Calculated properties

## Ti4Cu2O (space group Fd-3m)
r²SCAN results
formation energy: -0.98 eV per atom

## Bi4 Pt2 Rh1 (space group C2/m)
r²SCAN+D3(BJ)-ATM results
remark: doubtful: it includes the strain energy of another functional's geometry
formation energy: -0.26 eV per atom

## Ga1 Sn2 Zr5 (space group I4/mcm)
r²SCAN+SOC results
remark: doubtful: it includes the strain energy of another functional's geometry
formation energy: -0.65 eV per atom

## Mg1 Pt2 Sc2 (space group P4/mbm)
HSE results
remark: doubtful: it includes the strain energy of another functional's geometry
formation energy: -1.14 eV per atom

## Ag1 Al1 Cu5 Pt1 (space group R3m)
r²SCAN results
formation energy: -0.08 eV per atom

## Co3 Cu1 (space group P3m1)
GGA-PBEsol results
formation energy: 0.05 eV per atom

## Al1 Cu1 Pt1 (space group P-3m1)
rev-vdW-DF2 results
remark: doubtful: it includes the strain energy of another functional's geometry
formation energy: -0.63 eV per atom

## C2 Nb1 Ta1 (space group P4/nmm)
OFR2 results
remark: doubtful: it includes the strain energy of another functional's geometry
formation energy: -0.71 eV per atom

## Ca2 Ga2 Sr1 Zn2 (space group R-3m)
r²SCAN+SOC results
remark: doubtful: it includes the strain energy of another functional's geometry
formation energy: -0.42 eV per atom

## B1 Ca1 Ga1 O6 Sn1 (space group R3)
SevenNet-0 (machine-learned potential) results
formation energy: -2.16 eV per atom

## S2 Se2 Sn1 V1 (space group Pm)
BEEF-vdW results
remark: doubtful: it includes the strain energy of another functional's geometry
formation energy: -0.49 eV per atom

## In4 Ir3 Rh1 (space group I4/mmm)
MACE-MPA-0 (machine-learned potential) results
formation energy: -0.16 eV per atom

## In1 Pt8 (space group I4/mmm)
mBEEF results
remark: doubtful: it includes the strain energy of another functional's geometry
formation energy: -0.15 eV per atom

## In2GaSb3 (space group C2/m)
HSE results
remark: doubtful: it includes the strain energy of another functional's geometry
formation energy: 0.00 eV per atom

## Al1 Ba1 Ga1 (space group P4/nmm)
PBEsol+D3(BJ) results
remark: doubtful: it includes the strain energy of another functional's geometry
formation energy: -0.42 eV per atom

## Hf2 N2 Se1 (space group Immm)
PET-MAD-S 1.6 (machine-learned potential) results
formation energy: -1.88 eV per atom

## Mg1 O3 Sn1 (space group Cmcm)
SevenNet-0 (machine-learned potential) results
formation energy: -1.99 eV per atom

## Cd6 S1 Se5 (space group P31m)
PBEsol+D3(BJ) results
formation energy: -0.50 eV per atom

## Co4 Ge2 Hf3 Si2 (space group Immm)
r²SCAN results
formation energy: -0.67 eV per atom

## LaCeInGe2 (space group Cmmm)
HSE results
remark: doubtful
formation energy: -1.00 eV per atom

## AgAuInBSe4 (space group I-4)
SCAN+rVV10 results
formation energy: -0.20 eV per atom

## La3 Pd2 Sn4 (space group C2/m)
PET-OMat-S (machine-learned potential) results
formation energy: -0.84 eV per atom

## YSnSbO6 (space group P-31m)
r²SCAN results
formation energy: -2.37 eV per atom

## Ni1 Rh1 V1 Zn1 (space group P4mm)
SCAN+rVV10 results
remark: doubtful: it includes the strain energy of another functional's geometry
formation energy: -0.32 eV per atom